{"compound": "Pd(111) with a surface layer of Pd3Au (T = 120 °C, strain = +1.5%)", "method": "RPBE harmonic vibrations", "M–CO stretching frequency of atop CO [cm^-1]": 432, "vibrational frequency of the C–O stretch of CO on the atop site [cm^-1]": 2060}